Calculated properties

Compound  Symmetry  Method  Valence-band-edge spin splitting calculated with r²SCAN [meV]  Rashba parameter at the VBM (r2SCAN) [eV Å]  r2SCAN share of the spin texture along one axis near the VBM [%]  CB-edge spin splitting Δ_c from r2SCAN [meV]  CBM Rashba splitting parameter calculated with r²SCAN [eV Å]
Pb2InS2I  R3m  r2SCAN with spin-orbit coupling  5  0.32  50  214  1.88